Q: What does r²SCAN+U give for a neutral missing O atom in Al2WO6 [P321] (μ_O at the O-rich limit)?
A: The formation enthalpy is 5.8 eV.

Task: estimate the r2SCAN meta-GGA result for the (001) facet of LaCoBe [P4/nmm] (spin polarisation off).
Answer: specific surface energy 0.4 J/m²

Task: estimate the r2SCAN meta-GGA result for the H interstitial in CoCuBeSi [F-43m] (remark: in a cell of 24 atoms).
Answer: binding energy Eb of one inserted H atom -0.83 eV and ΔV_rel(H_i) 4.1 Å³

Q: What does r²SCAN+rVV10 give for HfCl2 [R3m]?
A: The mean atomic volume is 21 Å^3/atom.

Task: estimate the r²SCAN+rVV10 result for Zr3InN [Cmcm].
Answer: incompressibility 139 GPa

Q: What does r2SCAN meta-GGA give for the (100) surface of Ga3AlO6 [P21/m]?
A: The specific surface energy is 0.6 J/m².

Task: estimate the r2SCAN meta-GGA result for BaSi2B2O8 [P-3].
Answer: theoretical electronic band gap 5.9 eV

Q: What does DFT (PBEsol) give for ZrWMo [Imma]?
A: The formation enthalpy is -0.1 eV per atom.

Q: What does r²SCAN+rVV10 give for RbNaSr2Ru6As6 [P4mm]?
A: The shear elastic modulus is 29 GPa and the Young's modulus E is 73 GPa.

Q: What does r²SCAN+rVV10 give for GeNb2Te4 [P2/m]?
A: The mean atomic volume is 26 Å^3/atom.

Q: What does r2SCAN meta-GGA give for Zr19O4N17 [R3m]?
A: The mean atomic volume is 12 Å^3/atom.

Q: What does r2SCAN meta-GGA give for the (001) facet of MgV2O6 [C2/m]?
A: The valence band maximum below the vacuum level is 7.4 eV.

Task: estimate the r2SCAN meta-GGA result for Cu11Au7Si2 [Cm].
Answer: E_compound − E_competing phases 36 meV/atom

Q: What does r2SCAN meta-GGA give for the (001) facet of SrAgAlGe2 [I-4m2]?
A: The specific surface energy is 0.7 J/m².

Q: What does r²SCAN+rVV10 give for Gd(C2H3O2)2(HCO2)·2H2O [P21/m]?
A: The crystallographic density Dx is 2.53 g/cc, the E_compound − E_competing phases is 74 meV/atom and the atomisation energy per atom is 4.78 eV per atom.

Q: What does HSE06 with spin-orbit coupling give for Be2GeSiAs4 [C2]?
A: The difference between the direct and fundamental band gaps (HSE06+SOC) is 0.15 eV and the HSE06 energy gap without minus with spin-orbit interaction is 0.11 eV.